At the DFT (r2SCAN) level, Ir3 Si5 Y2 in #72 shows an intraband plasma frequency of 2.46 eV, an RMS Fermi velocity of 3.38 ×10⁵ m/s, a ρ0λ product of 30.1 ×10⁻¹⁶ Ω m², a plasma frequency along the direction where it is lowest of 2.21 eV, a largest principal plasma frequency of 2.85 eV and a best-axis ρλ of 24.2 ×10⁻¹⁶ Ω m².
According to DFT (r2SCAN), Ca1 La2 Pt2 in #127 has a 3d-projected local density of states at the Fermi level per eV per calcium atom of 0.52, a 5d-projected local density of states at the Fermi level per eV per lanthanum atom of 1.01, a 4f-projected local density of states at the Fermi level per eV per lanthanum atom of 0.12 and a 5d-projected local density of states at the Fermi level per eV per platinum atom of 0.12.
At the r2SCAN+rVV10 level, As4 La3 Y1 in #65 shows a n(As 4p) per atom summed over filled states of 4.0 and an EF-referenced center of mass of the occupied As 4p partial DOS of -1.73 eV.
At the r2SCAN with spin–orbit coupling level, H8 K6 Mg1 in #225 shows a valence-band spin splitting Δv of 0.00 meV, a k-linear spin-splitting coefficient of the valence band of 0.00 eV Å, a SOC-induced conduction-band spin splitting of 0.00 meV and a conduction band spin splitting parameter αc of 0.00 eV Å.
At the DFT (r2SCAN) level, Sc1 Sr1 Zn4 in #191 shows an average Bader volume per Sr atom of 21.4 Å3, an average Bader volume per Sc atom of 11.9 Å3 and an average Bader volume per Zn atom of 22.9 Å3.
According to hybrid DFT (HSE06), Sr2SmPaO6 in P21/c (remark: 4f levels left out) has a calculated Eg (direct) of 5.55 eV, a calculated band gap with SOC of 5.07 eV and a calculated lowest direct energy gap with spin–orbit effects of 5.19 eV.
According to DFT (r2SCAN), MgPd6Cu2 in P-3m1 has an interband part of Im ε(ω) at a photon energy of 0.5 eV of 105, an interband part of Im ε(ω) at a photon energy of 0.75 eV of 69, an interband part of Im ε(ω) at a photon energy of 1 eV of 43, an interband part of Im ε(ω) at a photon energy of 1.25 eV of 31, an interband part of Im ε(ω) at a photon energy of 1.5 eV of 26 and an interband part of Im ε(ω) at a photon energy of 2 eV of 16.
According to DFT (r2SCAN), Al1 Rh2 Sc6 in #71 has a L* of 78, a redness (a*) of 1, a yellowness (b*) of 5 and a C* value in CIELAB color space of 5.
At the r2SCAN+U level, Bi1 Ni1 O6 Po1 in #163 shows an abs(m_spin) on Ni (SOC) of 1.63 μ_B.
At the DFT (r2SCAN) level, CrNi5 in P-62m shows a n(Cr 3d) per atom summed over filled states of 5.2, an EF-referenced center of mass of the occupied Cr 3d partial DOS of -2.08 eV, a n(Ni 3d) per atom summed over filled states of 8.8 and an EF-referenced center of mass of the occupied Ni 3d partial DOS of -2.21 eV.
At the r2SCAN+U level, KCe(SO₄)₂·H₂O in #14 shows a K0 of 35 GPa.
According to DFT (r2SCAN), In1 Pt6 Sn1 in #123 has a n(Pt 5d) per atom summed over filled states of 9.0, an EF-referenced center of mass of the occupied Pt 5d partial DOS of -3.21 eV, a n(In 5s) per atom summed over filled states of 1.2, an EF-referenced center of mass of the occupied In 5s partial DOS of -6.23 eV, a n(In 5p) per atom summed over filled states of 2.1 and an EF-referenced center of mass of the occupied In 5p partial DOS of -4.74 eV.